r2SCAN+rVV10 gives the (10-2) surface plane of uzonite (tetraarsenic pentasulfide) a specific surface energy of 0.18 J/m2.
r2SCAN predicts that Zr5ZnPb3 (space group P63/mcm) has an atomic volume of 22.0 Å3/atom.
r2SCAN gives a Co2Sc3Ge3(010) slab (space group Cmcm) a specific surface energy of 1.15 J/m2.
r2SCAN gives Rb2K(CO3)F (space group C2) a net magnetic moment μ of 0.00 μ_B/atom.
r2SCAN+rVV10 predicts that AlLiAs2O7 (space group C2) has a ΔH_f of -2.03 eV atom⁻¹.
r2SCAN+rVV10 predicts that Ba2GeSe (space group Cmcm) has a rigidity modulus of 20 GPa and a Young's modulus of 50 GPa.
r2SCAN predicts that CoFe3B4 (space group Pm) has a ρ of 7.03 g/cm³, an energy relative to competing phases of 30 meV/atom, an E_coh of 5.68 eV atom⁻¹ and a Fermi-level density of states of 0.41 per eV per atom.
r2SCAN predicts that Nb3Hf (space group Immm) has a ΔH_f of 0.04 eV atom⁻¹.
the RPA on the bulk modulus (on r2SCAN's orbitals) gives chalcopyrite silver gallium selenide a bulk modulus K calculated within the RPA of 60.1 GPa. Measurements on it find a bulk modulus of 54.8 GPa (chalcopyrite).
r2SCAN predicts that the (10-11) surface of MnPd3O8 (space group R-3m) has a specific surface energy of 1.27 J/m2.
r2SCAN with spin-orbit coupling, self-consistent predicts that Fe2Mn3Si3 (space group P63/mcm) has a MAE per unit volume K in r2SCAN with self-consistent spin-orbit coupling of -0.136 MJ/m³ and a self-consistent r2SCAN magnetic anisotropy energy per magnetic atom of -0.017 meV.
r2SCAN+rVV10 predicts that Sn3SrTe4 (space group P4/mmm) has a rigidity modulus of 20 GPa and a Young's modulus of 51 GPa.
r2SCAN predicts that Co5Ti3 (space group Im-3m) has a maximum on-site magnetic moment of 1.90 μB, a magnetization of 0.57 T, a spin polarization ratio at the Fermi energy (absolute value) of 63 % and a min(E_non-FM) − E_FM of 27 meV per magnetic atom.
r2SCAN+D4 gives P4S9 (space group P21/m) (no spin) a ΔH_f of -0.20 eV atom⁻¹. Measurements on P4S9 (P21/c) find a formation enthalpy of -292 kJ/mol (298 K).
r2SCAN predicts that a Be8Ru3Ti(01-11) slab (space group P3m1) has a specific surface energy of 2.96 J/m2.
r2SCAN, harmonic predicts that Ir2LiSi (space group Fm-3m) has a min ω_opt(Γ) (r2SCAN, < 0 if imaginary) of 177 cm^-1, a r2SCAN maximum zone-center phonon frequency without the nonanalytic correction of 529 cm^-1, a r2SCAN frequency of the softest cell-doubling mode (imaginary shown as negative) of 113 cm^-1, a wavenumber of the largest imaginary mode at the r²SCAN level (written as negative, 0 if absent) of 0 cm^-1, an ω_max (r2SCAN) of 538 cm^-1 and a centre of gravity of the r²SCAN vibrational density of states of 282 cm^-1.
r2SCAN gives Sc2Tc3Fe (space group P63/mmc) an atomic volume of 16.3 Å3/atom.
r2SCAN gives ZrAg4Se4 (space group I-42m) a ΔH_f of -0.57 eV atom⁻¹.
AFQMC on cohesion (against r2SCAN) gives Cu2LiAsS4 (space group I-42m) a ΔE_coh (AFQMC − DFT) of 0.01 eV atom⁻¹.
r2SCAN predicts that an IrTiGe(110) slab (space group Ima2) has a specific surface energy of 1.66 J/m2.
r2SCAN gives CuPt2Zr (space group Pmmn) an upper d-band edge (occupied states) of -0.50 eV.
r2SCAN+rVV10 predicts that NaIr(SO4)2 (space group C2/m) has a calculated energy gap of 2.29 eV.
r2SCAN predicts that Mg4Nb2O9 (space group P-3c1) has a ρ of 4.39 g/cm³, an energy relative to competing phases of -16 meV/atom and an E_coh of 6.02 eV atom⁻¹.
r2SCAN gives Ba2Nb5O9 (space group P4/mmm) a rigidity modulus of 116 GPa and a Young's modulus of 290 GPa.